Calculated properties

hcp Rh (space group P63/mmc), (0001) surface, 19.5 Å film
functional: GGA-PBEsol
workfunction: 5.35 eV
experiment: Rh (Fm-3m): work function = 4.98 eV (thermionic emission)

ordered Sn0.25Si0.75O2 (space group Immm), Bi at the Sn position (Bi_Sn), 1 in 4
functional: WC
net μ_spin per cell: 0.926 μB
maximum spin magnetic moment on a single atom: 0.217 μB

ordered InTe0.5Se0.5 (space group P4/mmm), neutral Te vacancy (V_Te), 32-atom cell
functional: GGA-PBE
density of electronic states g(E) within roughly 0.4 eV on either side of the Fermi level: 0.362 states/eV per atom

φ-AgIn2 (space group I4/mcm), (101) surface, 8.9 Å film
functional: GGA-PBE
specific surface energy: 0.42 J/m^2